DFT results

formula, case, method, remark, result
"thermal ALD of IrSi on Si-terminated IrSi(011) (axes b < a < c) from IrF6, then Si3H8", "doses: 10 Pa for 2 s then 100 Pa for 10 s, with 5 s purges", a mean-field microkinetic model on r2SCAN+rVV10//rev-vdW-DF2 (worse than guessing on published processes), "this model missed its lab check; some by-products' volatility is assumed; saturation is unsure, as dense layers rebuild the surface; self-limited growth, off the film's composition; the amount may depend on the film's assumed reach", net number of Ir atoms deposited per unit area per cycle at 200 °C 4.6 atoms/nm²; net number of Si atoms deposited per unit area per cycle at 200 °C 7.7 atoms/nm²; net number of Ir atoms deposited per unit area per cycle at 300 °C 4.9 atoms/nm²; net number of Si atoms deposited per unit area per cycle at 300 °C 8.2 atoms/nm²; net number of Ir atoms deposited per unit area per cycle at 400 °C 17 atoms/nm²; net number of Si atoms deposited per unit area per cycle at 400 °C 28 atoms/nm²
thermal ALD of Ir on Ir(211) using IrF6 and H2, "doses: 10 Pa for 2 s then 100 Pa for 10 s, with 5 s purges", a mean-field microkinetic model on optB88-vdW//rev-vdW-DF2 (worse than guessing on published processes), "this model missed its lab check; every site acts as a step edge in the model; no growth of Ir; that may be false, as this functional puts deposition too far uphill", net number of Ir atoms deposited per unit area per cycle at 100 °C -0.12 atoms/nm²